| Formula | Space group | Case | Theory | Remark | Result | experimental value |
|---|---|---|---|---|---|---|
| Co2NiSi6(100) slab | Immm, no. 71 | 7.5 Å film | GGA-PBE | - | density of states within about 0.2 eV of the Fermi level 0.530 states/eV per atom | - |
| Bi2Sb2S3Te3 | - | Ti dopant on a Sb site (6-fold site) in a sheet, 1 in 4 | WC | doubtful | electron affinity 4.9 eV | - |
| MoAl2(010) slab | Cmmm, no. 65 | 6.1 Å film | PW91 | - | density of states within about 0.2 eV of the Fermi level 0.867 states/eV per atom | - |
| TiGeN2O | Cm | - | r2SCAN meta-GGA | doubtful: it includes the strain energy of another functional's geometry | formation energy -1.3 eV/atom | - |
| Mg2AsI(11-20) slab | R3m, no. 160 | 11.0 Å film | GGA-PBEsol | - | ionization energy 5.0 eV | - |
| β-Ga2O3 | C2/m | (100) surface, 18.2 Å film | PW91 | - | ionization energy 7.1 eV | - |
| ZnCdHg10Te12 | P1, no. 1 | - | PET-OMAD-S (machine-learned potential) | - | bulk modulus 31 GPa | - |
| InAlN2 | Pm, no. 6 | - | DFT-LDA | - | formation energy -1.0 eV/atom | - |
| LaYTa2O8 | P2, no. 3 | neutral native Ta interstitial, 24-atom cell, from the pure elements | GGA-PBE | doubtful: it includes the strain energy of another functional's geometry | formation energy 5.3 eV | - |
| TaNbN2 | Amm2 | under +3% of biaxial strain in the (11-20) plane | GGA-PBE | - | lattice constant a 5.766 Å; lattice constant b 2.926 Å; lattice constant c 5.309 Å | - |
| NbReSi4 | P-1, no. 2 | - | GGA-PBE | - | volume 14 Å³/atom | - |
| HfZr2TiS8 | - | atomically thin sheet | r2SCAN meta-GGA | - | ionization energy 6.6 eV | - |
| Ag2PdO2(100) slab | Immm, no. 71 | 10.7 Å film | LAK | - | work function 4.9 eV | - |
| BiSbSeTe2 | R3m, no. 160 | - | PBE+D3(BJ) | - | bulk modulus 41 GPa | - |
| Mo3Sn | P63/mmc, no. 194 | - | GGA-PBE | doubtful: it includes the strain energy of another functional's geometry | formation energy 0.2 eV/atom | - |
| rocksalt magnesium selenide(001) slab | - | 5.4 Å film | DFT-LDA | - | calculated smallest direct gap 2.539 eV | bulk MgSe (zinc blende, F-43m): band gap 4.05 eV (300 K) |